Task: estimate the r²SCAN molecular dynamics result for the recoil ejection of GeO from the surface of O/Ge(100) at a coverage of 6.3 nm⁻² (substrate initially bare with p(2×2) buckled dimers) (kick along the outward normal to the group GeO as a whole with ligands that it shared with its neighbours, which has 1 Ge-O and 1 O-Ge bonds to the surface and whose Ge is outermost, 1.28 nm² cell at 0 K) (remark: not checked against measurements).
Answer: outward kinetic energy left to the GeO once it has escaped (estimated after a recoil of 7.037 eV) 0.19 eV and outward kinetic energy left to the GeO once it has escaped (estimated after a recoil of 8.354 eV) 1.81 eV